| formula | symmetry | system | functional | remark | formation energy per atom [eV per atom] |
|---|---|---|---|---|---|
| In5BAs6 | No. 6 | - | PBEsol | - | -0.03 |
| CuCrSnSe4 | No. 74 | - | r2SCAN | - | -0.57 |
| Cd4SnSe5 | No. 166 | - | PBEsol | - | -0.48 |
| Pb2OPo | No. 129 | - | r2SCAN | - | -0.70 |
| Hf6SnSi | Pm-3 | - | PBEsol | - | -0.26 |
| Hg4MgSe2Te3 | R3m | - | MACE-MPA-0 (machine-learned potential) | - | -0.37 |
| NbRhCu4 | No. 216 | - | HSE06 | doubtful: it includes the strain energy of another functional's geometry | -0.11 |
| Cs2MnI6 | No. 225 | - | HSE06 | doubtful: it includes the strain energy of another functional's geometry | -1.07 |
| Sc5PdGe4 | No. 123 | - | HSE06 | doubtful: it includes the strain energy of another functional's geometry | -0.71 |
| La2Sc4P2S | Cm | - | BEEF-vdW | doubtful: it includes the strain energy of another functional's geometry | -1.04 |
| Ti4CN3 | No. 65 | - | PET-MAD-S 1.6 (machine-learned potential) | - | -1.79 |
| Pt4Ag2InGa | No. 123 | - | PET-MAD-S 1.6 (machine-learned potential) | - | -0.37 |
| Ga5As2Sb3 | No. 160 | - | r2SCAN | - | -0.28 |
| Mg2Hg3SeTe4 | No. 71 | - | PET-OMat-S (machine-learned potential) | - | -0.35 |
| Zr3B2 | P4/mbm | - | r2SCAN | - | -0.49 |
| Mn2SSe | No. 141 | - | MACE-MPA-0 (machine-learned potential) | not the ground state | -0.43 |
| Sn2SiGe3Se12 | P1 | - | LDA | doubtful: it includes the strain energy of another functional's geometry | -0.19 |
| Cr5Ge | No. 65 | - | SevenNet-l3i5 (machine-learned potential) | - | -0.02 |
| Sc3As4 | No. 220 | - | MS0 | doubtful: it includes the strain energy of another functional's geometry | -0.95 |
| MgY2Se4 | No. 82 | - | HSE06 | - | -1.68 |
| MgPt2Al | No. 123 | - | PBEsol | - | -0.96 |
| IrMn | No. 123 | - | rMS-RPBEl | - | -0.30 |
| Pb2Sn2MgTe5 | R3m | - | r2SCAN | - | -0.49 |
| Lu3TlC | Pm-3m | - | r2SCAN | - | -0.67 |
| CoNi3Fe4 | No. 160 | - | MACE-MPA-0 (machine-learned potential) | - | 0.04 |
| AuAgPd2In2 | No. 156 | - | PET-OMat-S (machine-learned potential) | - | -0.31 |
| TiFeSi | No. 194 | - | SCAN+rVV10 | doubtful: it includes the strain energy of another functional's geometry | -0.48 |
| Ce6IrO12 | No. 148 | - | SevenNet-l3i5 (machine-learned potential) | - | -3.04 |
| Ce3GeN | No. 221 | - | PET-OMat-S (machine-learned potential) | - | -0.94 |
| Ga5N3PAs | No. 44 | - | PET-MAD-S 1.6 (machine-learned potential) | - | -0.37 |
| GaAlBSb3 | No. 8 | P1-ordered, unlike-pair fraction 57% | r2SCAN | - | 0.06 |
| PdHBr6 | C2/m | - | LDA | doubtful: it includes the strain energy of another functional's geometry | -0.45 |